DFT results

* O vacancy holding one H in amorphous Sn-Zn oxide (Sn:Zn = 2:1): HSE06 (relaxed in HSE06) (remark: a learned potential made the glass; not checked against measurements; leaves out levels buried in the valence band; some of its traps are shallow in r2SCAN, and may ionise in a larger cell) standard deviation over sites of the filled Kohn-Sham defect level (charge -1) 0.47 eV
* α-Ga2O3 [R-3c], interstitial Au: r²SCAN (remark: the guest may have taken a host atom's site; this charge state isn't settled) Bader charge of the Au atom (defect charge +3) 1.24 e
* TiN [Fm-3m], ordered alloy with V substituting for 1 of 8 Ti atoms, neutral Ti7VN8 cell of symmetry Fm-3m, in tension along [100], other stresses relaxed: r²SCAN transverse strain (perpendicular to the load and to [010], at 15% tensile strain) -2.1 %, transverse strain (perpendicular to the load and to [010], at 17.5% tensile strain) -2.4 %, transverse strain (perpendicular to the load and to [010], at 20% tensile strain) -2.7 %
* monoclinic ZrO$_{2}$ [P2$_{1}$/c], Al–Y complex ($\mathrm{Al_{Zr}}$–$\mathrm{Y_{Zr}}$), charge -1, spin 1/2, about C1 symmetry, nucleus: Zr with 7 O at 2.03 to 2.33 Å, 3.72 Å from the atom with the most spin: r2SCAN on HSE06 geometries (remark: this charge is never the stable one; the isotropic part is numerically unsure by about 3 MHz; the isotropic part lacks core polarization; in a test radical the isotropic part was over 25% off the all-electron value) isotropic ⁹¹Zr hyperfine coupling a 2.34 MHz
* alpha-Al$_{2}$O$_{3}$, C–La complex ($\mathrm{C_{Al}}$–$\mathrm{La_{Al}}$), charge +2, spin 1/2, about C1 symmetry, nucleus: Al with 6 O at 1.84 to 1.97 Å, 3.75 Å from the atom with the most spin: HSE06 (remark: the isotropic part lacks core polarization) principal ²⁷Al hyperfine value (smallest in size) 7.96 MHz, principal ²⁷Al hyperfine value (middle in size) 8.06 MHz, principal ²⁷Al hyperfine value (largest in size) 22.4 MHz
* amorphous In-Ga-Zn oxide (In:Ga:Zn = 5:1:6), Zn atom (bonded to 5 O; to 4 O without the defect; 2.68 Å from the defect) at interstitial H (charge -1; as a hydroxyl; nearest metals In at 2.7 Å, Zn at 2.7 Å, Ga at 2.8 Å, Zn at 2.8 Å and Zn at 3.3 Å): r²SCAN (remark: not checked against measurements; a learned potential made the glass; it may ionize in a larger cell; metals trap two of the electrons, and in HSE06 such forms are almost never as stable as charge +1; without the cell's charged background, about 0.2 eV higher per unit of positive charge; with the core hole its sign may differ) initial-state Zn 1s binding-energy shift (relative to its element's mean in the defect-free film) -0.38 eV, initial-state Zn 1s binding-energy shift (relative to the same atom without the defect) -0.37 eV
* α-quartz SiO$_{2}$ [P3$_{2}$21], P–Sn complex ($\mathrm{P_{Si}}$–$\mathrm{Sn_{Si}}$), minimum-energy configuration at every charge state: HSE06 (remark: not checked against measurements) relaxation volume (charge 0) 16.2 Å³
* Cl-terminated Ge(001)-(2×1), reaction Sn (second layer) + Ge (top layer) → Sn (top layer) + Ge (second layer) (direct exchange between the top two layers; the two bonded atoms swap places directly, with no adatom or vacancy to help), lateral cell area of 2.56 nm²: transition-state theory on rev-vdW-DF2//r2SCAN+rVV10 (remark: not checked against measurements; a structure isn't fully relaxed) log10 of the rate constant of crossing the barrier in s⁻¹ (300 °C) 1.3, log10 of the rate constant of crossing the barrier in s⁻¹ (400 °C) 3.2, log10 of the rate constant of crossing the barrier in s⁻¹ (500 °C) 4.6
* the aqueous cleavage of the Ge-Si bond of GeH2(SiH3)-SiH3 (a cluster model of SiGe) by water, 1 further explicit water, in pure water, direct path with no adduct: B3LYP-D4/C-PCM (remark: this method missed its lab check; ωB97M-V's barriers for Ge and SiGe are far above those from measured etch rates) Gibbs energy rise at 25 °C (between the two points that set ωB97M-V's barrier) 212.7 kJ/mol
* the aqueous cleavage of the Si-N bond of Si(OSiH3)(NH2)2-NHSiH3 (a cluster model of silicon oxynitride) by HF with HCl, 3 further explicit waters, etchant at 1 mol/L, its parts already together, an alternative to the lowest path found, associative path: ωB97M-V/SMD//B3LYP-D4 (remark: this method missed its lab check; ωB97M-V's Si-N barriers are far below those from measured etch rates) Gibbs energy barrier at 25 °C (largest rise from the reactants or any minimum reached first) 33.3 kJ/mol
* TaAs [I4$_{1}$md], isolated [110] wire in vacuum, 1.62 nm in diameter,, modeled as a periodic Ta$_{29}$As$_{29}$ cell of 58 atoms: PBEsol on rescaled r2SCAN geometries (remark: not checked against measurements; partly reconstructed from the ideal cut; a lower structure may have been missed) excess energy over the bulk crystal (0 K) 0.470 eV/atom, excess energy per nominal surface area (0 K) 1.78 J/m²
* interstitial O in amorphous In-Ga-Zn oxide (In:Ga:Zn = 2:1:2), at a site where it rests at charge 0 as a peroxide ion, with O bonded to Zn at 1.94 Å, Zn at 1.95 Å, and O bonded to Ga at 1.90 Å, Zn at 2.10 Å, Fermi level at the conduction band minimum, against ½O2: HSE06 (relaxed in HSE06) (remark: a learned potential made the glass; not checked against measurements, and a related check on crystals missed; one site in one model; includes a lasting rearrangement of the glass) formation energy (charge -2) -0.75 eV
* Si$_{3}$N$_{4}$ [P31c], α-Si3N4-type structure: r²SCAN lattice constant a 7.750 Å, lattice constant c 5.617 Å [observed: a = 7.75, c = 5.618 Å (α)]
* SiHCl$_{3}$* → SiHCl$_{2}$* + Cl* on Rh(100): harmonic transition-state theory on RPBE//rev-vdW-DF2 (remark: it probably has a faster way to split; further bonds break past the saddle) log10 of the backward rate constant in s⁻¹ (300 °C, per site at unit coverages) -3.8, log10 of the reaction probability per collision from the gas (300 °C) -11.2
* vitreous GeS$_{2}$, one CH4 molecule, at one cell's bottleneck, in a ring of 12 Ge and 12 S atoms, centred 2.61 Å from the nearest atom of the undisturbed glass, closest contact H to S 2.55 Å, at the transition state: r2SCAN+rVV10 (remark: a learned potential made the glass) harmonic wavenumber of the guest with the glass held still (highest mode) 3190 cm-1, harmonic wavenumber of the guest with the glass held still (2nd highest mode) 3140 cm-1, harmonic wavenumber of the guest with the glass held still (3rd highest mode) 3120 cm-1, harmonic wavenumber of the guest with the glass held still (4th highest mode) 3000 cm-1, harmonic wavenumber of the guest with the glass held still (5th highest mode) 1530 cm-1, harmonic wavenumber of the guest with the glass held still (6th highest mode) 1530 cm-1
* ordered Hf$_{0.5}$Zr$_{0.5}$O$_{2}$ [Pc], C–H complex ($\mathrm{C_{O}}$–$\mathrm{H_{i}}$), on the O sublattice with 1 Hf and 2 Zr neighbours, average bond length 2.11 Å, total magnetization 0 μB for q = +1 and 1 μB for q = 0: HSE06 (remark: a lower electronic state was found; one charge is never the lowest (negative U); the carrier changes its orbital on the way; one vibration describes it poorly; from an extrapolated curve; such barriers missed their lab check, and real ones can be far lower) classical capture barrier from the configuration-coordinate curves (electron capture at charge +1) 0.13 eV, Marcus capture barrier (electron capture at charge +1) 0.03 eV
* gas-phase silylation NbH3Cp2 + SiH4 → NbH2(SiH3)Cp2 + H2: transition-state theory with Eckart tunneling on ωB97M-V//ωB97X-D3(BJ) (remark: not checked against measurements; a lower saddle may exist) log10 of the reaction probability per collision (100 °C, high-pressure limit) -33.3, log10 of the reaction probability per collision (200 °C, high-pressure limit) -27.2, log10 of the reaction probability per collision (300 °C, high-pressure limit) -23.2, log10 of the reaction probability per collision (400 °C, high-pressure limit) -20.3
* one Ca adatom on free-standing monolayer 1H-MoS$_{2}$ with three vacant S columns around one ring, at the energy maximum along the penetration reaction coordinate: r2SCAN+rVV10 deformation energy of the sheet 3.46 eV
* OsAl [Pm-3m], Cd replacing Os ($\mathrm{Cd_{Os}}$): PBEsol on r2SCAN geometries (remark: not checked against measurements) solution energy (against bulk Cd and bulk Os) 0.97 eV
* cubic GaAs, Cu–S complex ($\mathrm{Cu_{Ga}}$–$\mathrm{S_{As}}$), minimum-energy configuration at every charge state: HSE06 lowest principal value of the elastic dipole (positive if it expands the crystal) (charge -1, Fermi level at the valence band top) -4.6 eV, middle principal value of the elastic dipole (positive if it expands the crystal) (charge -1, Fermi level at the valence band top) -4.3 eV, highest principal value of the elastic dipole (positive if it expands the crystal) (charge -1, Fermi level at the valence band top) -4.3 eV
* bixbyite In$_{2}$O$_{3}$(111) hydroxylated with 3.4 bridging OH nm⁻², etch step *In + *OH + HF(g) + HF(g) → *In-F + HF(g) + H2O(g) (HF turning OH into H2O, with a second HF as the proton's relay), 1.78 nm² slab model: RPBE//r2SCAN+rVV10 (remark: not checked against measurements; a barrierless path may exist; a higher saddle may lie on the way; includes a rearrangement after desorption; the saddle covers only a later part of the step; the saddle may be that of another motion) overall barrier (largest rise from any state to a later one, desorption included) 0.81 eV
* amorphous Ga-Zn oxide (Ga:Zn = 5:1), Ga atom (with a share of the trapped electrons; neighbours O at 1.84, 1.94 and 2.00 Å; nearest metal Ga at 2.46 Å; 1.52 Å from the defect) at an O vacancy (charge 0; the missing O was bonded to 3 Ga; nearest metals Ga at 1.5 Å, Ga at 1.6 Å, Ga at 2.1 Å, Ga at 3.6 Å and Ga at 3.7 Å): LAK ΔSCF on r2SCAN geometries (remark: not checked against measurements; a learned potential made the glass) core-level Ga 2p binding-energy shift (relative to its element's mean in the defect-free film) -0.16 eV
* (10-10) face of ruthenium with one hydrogen atom incorporated substitutionally in its first atomic layer, vacancy formation included, H at the side of the vacancy: RPBE on rescaled rev-vdW-DF2 geometries (remark: the same calculation in rev-vdW-DF2 missed its lab check on pure metals; metastable, as the impurity lies lower away from the site) substitution energy (H taken from gaseous ½ H2, Ru returned to solid Ru) 0.65 eV, segregation energy (from the like site 4.6 Å deep, negative if this site is favored) -1.80 eV
* rupture of the Si–Si bond in Si(SiH$_{3}$)$_{2}$(OH)-SiH$_{3}$ (a cluster representing silicon) by hydrolysis in aqueous medium with NH$_{3}$ as promoter, 3 more waters included explicitly, 1 mol dm⁻³ etchant, proceeds directly with no adduct: ωB97M-V/C-PCM//B3LYP-D4 (remark: this method missed its lab check) Gibbs energy barrier at 25 °C (largest rise from the reactants or any minimum reached first) 64.9 kJ/mol, log10 of the Eyring rate per bond in s⁻¹ (25 °C, 1 mol/L of etchant) 1.4